the reaction Rh(CH2CHCH2)3* + O* → Rh(CH2CHCH2)2(CH2CHCH)* + OH* on Rh(111) precovered with 5.1 O per nm² (1.57 nm² cell) was studied in harmonic transition-state theory on RPBE//rev-vdW-DF2 (remark: may be too fast, as any rise to the separated fragments isn't counted), where its log10 of the forward rate constant in s⁻¹ (200 °C, per site at unit coverages) equals 4.4, its log10 of the forward rate constant in s⁻¹ (300 °C, per site at unit coverages) equals 5.9 and its log10 of the forward rate constant in s⁻¹ (400 °C, per site at unit coverages) equals 6.9.

Within harmonic transition-state theory on rev-vdW-DF2, the reaction cyclo[C(CH2CH3)CH2CHCHCHCH]* → PhEt* + H* on Ru(10-15) (PhEt: ethylbenzene) (remark: this method missed its lab check on barriers) is found to have a log10 of the forward rate constant in s⁻¹ (200 °C) of 9.1, a log10 of the forward rate constant in s⁻¹ (300 °C) of 9.8, a log10 of the forward rate constant in s⁻¹ (400 °C) of 10.4 and a log10 of the backward rate constant in s⁻¹ (300 °C, per site at unit coverages) of 3.4.

the reaction Mo(C2H5)* → Mo* + C2H5* on Mo(110) was studied in harmonic transition-state theory on rev-vdW-DF2 (remark: this method missed its lab check on barriers), where its log10 of the forward rate constant in s⁻¹ (200 °C) equals 11.0, its log10 of the forward rate constant in s⁻¹ (300 °C) equals 11.3, its log10 of the forward rate constant in s⁻¹ (400 °C) equals 11.5 and its log10 of the backward rate constant in s⁻¹ (300 °C, per site at unit coverages) equals 8.4.

the reaction Ir(C2H4)2(acac)* → Ir(CH3C(O)CC(CH3)O)(C2H4)2* + H* on Ir(111) (acac: acetylacetonate) was studied in harmonic transition-state theory on r2SCAN+rVV10//rev-vdW-DF2 (remark: the same calculation in rev-vdW-DF2 missed its lab check on barriers; it probably has a faster way to split), where its log10 of the forward rate constant in s⁻¹ (200 °C) equals 8.8, its log10 of the forward rate constant in s⁻¹ (300 °C) equals 9.7, its log10 of the forward rate constant in s⁻¹ (400 °C) equals 10.4, its log10 of the backward rate constant in s⁻¹ (300 °C, per site at unit coverages) equals 3.5 and its log10 of the reaction probability per collision from the gas (300 °C) equals 0.0.

Within harmonic transition-state theory on rev-vdW-DF2, the reaction MeCpH* → (MeCp)* + H* on Al/Sc-terminated Al3Sc(111) (MeCpH: 1-methylcyclopentadiene) (remark: this method missed its lab check on barriers) is found to have a log10 of the forward rate constant in s⁻¹ (200 °C) of 11.3, a log10 of the forward rate constant in s⁻¹ (300 °C) of 11.6, a log10 of the forward rate constant in s⁻¹ (400 °C) of 11.8, a log10 of the backward rate constant in s⁻¹ (300 °C, per site at unit coverages) of 3.4 and a log10 of the reaction probability per collision from the gas (300 °C) of 0.0.

Ti(CH2)(CH3)(a) → Ti(CH3)(a) + CH2(a) on the Si-terminated (111) surface of TiSi2 with the C54 structure was studied in harmonic transition-state theory on rev-vdW-DF2 (remark: this method missed its lab check on barriers), where its log10 of the forward rate constant in s⁻¹ (200 °C) equals 7.5, its log10 of the forward rate constant in s⁻¹ (300 °C) equals 8.6, its log10 of the forward rate constant in s⁻¹ (400 °C) equals 9.4 and its log10 of the backward rate constant in s⁻¹ (300 °C, per site at unit coverages) equals 7.8.